Calculations on Ni [Fm-3m] with DFT (LDA) yield a net magnetization of 0.60 μB per atom. Experiment gives it a saturation moment per atom of 0.6 μB (bulk value). With DFT-PBEsol, we obtain for L12 Cu₃Ag a formation energy per atom of 0.08 eV atom⁻¹.